DFT results

compound; case; method; remark; transition level above valence band of amorphous Si3N4 (+1/-1) [eV]; transition level below conduction band of amorphous Si3N4 (+1/-1) [eV]; transition level above valence band of amorphous SiO2 (+1/-1) [eV]; transition level below conduction band of amorphous SiO2 (+1/-1) [eV]
interstitial copper near the interface of SiO2 on Si3N4; 0.5 Å into the amorphous SiO2 from interface 2, bonded to 2 N + 2 O at charge +2, bonded to 1 N + 1 O + 2 Si at charge -1; HSE; "one site in one model; not converged with the cell's size; its depth differs with its charge; this method missed its lab check"; 3.12; 1.32; 5.45; 2.02